DFT (PBEsol) run on trigonal Ga4Al2NAs5 (P3m1, #156) finished: volume per atom = 21 Å³ per atom
DFT (PBEsol) run on hexagonal Lu2ScAlO6 (P-6m2, #187) finished: volume per atom = 12 Å³ per atom
HSE06 hybrid DFT run on tetragonal manganous fluoride (P4_2/mnm, #136), cell parameters taken from NiF2 finished: calculated energy band gap = 4.7 eV; vs observed: unstrained MnF2 (rutile, P42/mnm): band gap = 9.0 eV
SevenNet-0 (machine-learned potential) run on rhombohedral SnGeSi6 (R3m, #160), biaxial ε_∥ = +2.4%, (0001) plane finished: strain energy per atom = 10.66 meV atom⁻¹, mean biaxial stress (tension positive) = 3.083 GPa
SCAN run on Be2Os (P63/mmc), on the lattice of Be2Fe finished: density of electronic states g(E) within roughly 0.4 eV on either side of the Fermi level = 0.401 states/eV per atom
DFT (PBE) run on rhombohedral Al2AsSb (R3m, #160) finished: density = 3.891 g cm⁻³, average nearest-neighbor distance = 2.540 Å, a = 4.226 Å, c-axis lattice parameter = 20.75 Å, mean distance d_avg of the 4 nearest atoms from the Al site = 2.592 Å
DFT (PBE) run on MgCd2SSe2 (Imm2) finished: density = 4.431 g cm⁻³, average nearest-neighbor distance = 2.555 Å, a = 4.266 Å, b-axis length = 12.82 Å, c-axis lattice parameter = 6.016 Å, mean distance d_avg of the 4 nearest atoms from the Mg site = 2.543 Å
r2SCAN meta-GGA run on PbGeSi4 (P3m1) (remark: doubtful) finished: density of electronic states g(E) within roughly 0.2 eV on either side of the Fermi level = 0.070 states/eV per atom